First-principles data

At the LDA level, S2 Sb1 in C2/m (started as C2) (remark: doubtful: it includes the strain energy of another functional's geometry) shows an energy relative to the C2/m structure of 0.90 meV/atom.